Simulation summary

With r²SCAN+rVV10, we obtain for the band of the antisymmetric N-C stretch of CH3 bonded to N (mixed with the rock of CH3 bonded to N; skeletal bend at Ru bonded to N and 9 Ru; one mode per cell) at the reacting site before the step NMe2* + H* → HNMe2 (earlier: HNMe2 dissociates at a bond to H) on uncovered (0001) face of ruthenium (1.0 nm² per periodic cell) (remark: such values missed their lab check in r2SCAN+rVV10) a harmonic wavenumber of 1135 1/cm.
With RPBE//rev-vdW-DF2, we obtain for Al(N(CH₃)₂)Br on the Al/Sc-terminated Al₃Sc(111) surface (remark: the same calculation in rev-vdW-DF2 missed its lab check) a formation energy relative to Al(s), HBr(g), CH₄(g), NH₃(g) and H₂(g) of 0.40 eV.
With harmonic transition-state theory on r²SCAN+rVV10//rev-vdW-DF2, we obtain for the reaction Si(CH3)(OC(CF3)(CHC(CF3)(O)))* → hfac* + SiCH3* on Ir(111) (hfac: hexafluoroacetylacetonate) (remark: the same calculation in rev-vdW-DF2 missed its lab check on barriers) a base-10 logarithm of the forward reaction rate constant in s⁻¹ at 200 °C of 6.1, a base-10 logarithm of the forward reaction rate constant in s⁻¹ at 300 °C of 7.4, a base-10 logarithm of the forward reaction rate constant in s⁻¹ at 400 °C of 8.4 and a log₁₀(k_−1/s⁻¹), reverse step, per site with θ = 1 for each reacting adsorbate, T = 300 °C of 8.8.
Calculations on Mg in place of Al at the 180° domain wall on (10-10) in wurtzite AlN (the zigzag inversion boundary IDB*, at +2% biaxial strain across the polar axis, charge -1, one defect per 93 Å² of wall, wall moving held flat) with r²SCAN on r²SCAN+rVV10 geometries (remark: not checked against measurements) yield a DW migration barrier, defect-free, same wall area of 2.541 eV.
With LAK on r²SCAN geometries, we obtain for an O atom (bonded to 1 In, 1 Ga and 1 Zn; 3.05 Å from the defect) at interstitial H (charge -1; as H on metal; nearest metals Ga at 1.8 Å, In at 1.9 Å, Ga at 2.7 Å, Zn at 3.0 Å and In at 3.1 Å) in glassy InGaZnO₄ (remark: such values missed their lab check; a learned potential made the glass; usually not the lowest form at this charge) an oxygen-17 quadrupolar coupling C_Q of 5.73 MHz.
With r²SCAN on HSE06 geometries, we obtain for the V_{Si}–Hᵢ center in α-quartz SiO₂ (P3₂21, #154) (charge 0, spin 1/2, about C1 symmetry, nucleus: Si with 4 O at 1.60 to 1.61 Å, 4.09 Å from the atom with the most spin) (remark: the isotropic part lacks core polarization) an isotropic ²⁹Si hyperfine parameter A_iso of -0.45 MHz and a silicon-29 dipolar hyperfine coupling constant (A∥ − A_iso)/2 of -0.24 MHz.
Calculations on the gas-phase reaction SnF → Sn + F with CCSD(T)//PBE0-D3(BJ) (remark: spin-orbit coupling is treated only roughly) yield a DH_298 (bond dissociation enthalpy) of 457.5 kJ mol⁻¹.
Calculations on gaseous Ir(C2H4)(C2H5)CpI with ωB97X-D3(BJ) yield a permanent electric dipole moment (μ) of 5.68 D.